NiRuAsO$_{6}$ [P312] by r²SCAN+U -> volume 10.2 Å³ per atom
GdCuPb [P63mc] by r2SCAN -> volume 22.8 Å³ per atom
demicheleite-(I) (BiSI) by r2SCAN -> electronic permittivity by r2SCAN 8.97
FeS$_{2}$O$_{6}$F$_{2}$ [C2] by PBEsol+U+V -> d share of the valence-band top by PBEsol+U+V 9 %, mean U by linear response 8.19 eV, mean V to the ligands by linear response 1.43 eV
BiSCl [Pnma] by r²SCAN with spin-orbit coupling -> spin splitting at the valence edge in r2SCAN 0.000 meV, Rashba coefficient of the valence edge in r2SCAN 0.00 eV Å, spin splitting at the conduction edge in r2SCAN 0.000 meV, Rashba coefficient of the conduction edge in r2SCAN 0.00 eV Å, valley splitting of the valence edge in r2SCAN 0.000 meV
K$_{2}$LiVF$_{6}$ [Fm$\bar{3}$m] by r²SCAN+U -> calculated band gap 1.72 eV
Tl$_{2}$Cr$_{9}$MoS$_{16}$ [P$\bar{1}$] by r2SCAN -> net moment 0.00 μB per atom
Cu$_{2}$B$_{2}$SeS$_{3}$ [P222$_{1}$] by r2SCAN -> net moment 0.00 μB per atom
SnGeO$_{2}$ [Pmma] by r2SCAN -> electronic permittivity by r2SCAN 7.58
Zr3Pt4Sb4 [P-43m] by HISS -> calculated band gap by HISS 1.71 eV, calculated excess of the least direct gap over the band gap by HISS 0.12 eV
RbTiO$_{2}$F [P4/mmm] by r²SCAN+rVV10 -> density 4.84 g/cm³, energy above competing phases 154 meV/atom, cohesive energy 5.53 eV/atom
Cs$_{3}$(NO$_{2}$)$_{2}$(N$_{3}$) [Imm2] by HSE06 -> volume 26.4 Å³ per atom